Simulation summary

formula  space group  system  theory  remark  result
PtGaAgZn  P4mm  -  HSE03+SOC  -  mean atomic volume 16 Å^3/atom
BaScTe3  C2/m  -  optB88-vdW  doubtful: it relaxed to a cell whose proportions differ from the given one's by over 8%  electron effective mass m* 0.48 mₑ
CsLiTe  P4/nmm  -  DFT-PBEsol  -  directionally averaged hole effective mass (harmonic mean) 0.699 mₑ; GH 9.76 GPa; modulus of elasticity (Hill average) 24.66 GPa; C11 33.58 GPa; C12 8.15 GPa
ZnRhF6  R-3  +2.4% biaxial strain in the (0001) plane  HISS  -  calculated energy gap 3.5 eV
elpasolite Cs2NaInF6  -  -  hybrid DFT (HSE06)  without LO-TO splitting  top zone-centre optical mode 477 1/cm
Hf5BN4  I4/m  at 1.5 GPa  DFT (r2SCAN)  -  mean atomic volume 12 Å^3/atom
Ge2N2O  Cmc21  -  DFT (r2SCAN)  without LO-TO splitting  top zone-centre optical mode 910 1/cm
Hf2Mo2CN3  P4/mmm  -  r²SCAN-L  -  formation energy per atom -1.0 eV atom⁻¹